Computed values

Q: What does hybrid DFT (HSE06) give for SrAg5 (P6/mmm, no. 191) (+3% biaxial strain in the (11-20) plane) (remark: without LO-TO splitting)?
A: The highest Γ-point phonon frequency is 176 cm^-1.

Q: What does HSE06+BSE give for Ba2CN2Br2 (C2/m) (-1.5% biaxial strain in the (001) plane)?
A: The electron–hole binding energy of the lowest direct excitonic state is 1.145 eV and the refractive index at λ = 589 nm from the Bethe–Salpeter equation is 1.997.